DFT results

At the LAK on r2SCAN geometries level, an O atom (bonded to 2 In and 1 Zn; 3.93 Å from the defect) at an O vacancy holding one H (charge -1; as H on metal; the missing O was bonded to 2 In and 1 Zn; nearest metals In at 2.0 Å, In at 2.1 Å, Zn at 2.7 Å, Zn at 3.5 Å and In at 3.6 Å) in a-InGaZnO₄ at a low density of 5.53 g/cm³ (remark: such values missed their lab check; a learned potential made the glass; it may ionize in a larger cell; metals trap two of the electrons, and in HSE06 such forms are almost never as stable as charge +1) shows a quadrupole coupling C_Q of ¹⁷O of 4.38 MHz. At the LAK on r2SCAN geometries level, an O atom (bonded to 1 In and 3 Zn; 3.95 Å from the defect) at interstitial H (charge -1; as a hydroxyl; nearest metals Zn at 2.4 Å, Zn at 2.5 Å, Zn at 2.5 Å, Ga at 2.7 Å and In at 2.8 Å) in In-Ga-Zn oxide (amorphous, 5:1:6 metal atomic ratio) (remark: such values missed their lab check; a learned potential made the glass; it may ionize in a larger cell; metals trap two of the electrons, and in HSE06 such forms are almost never as stable as charge +1; includes a lasting rearrangement of the glass; the sign means little, as η is near 1) shows a quadrupole coupling C_Q of ¹⁷O of -2.86 MHz.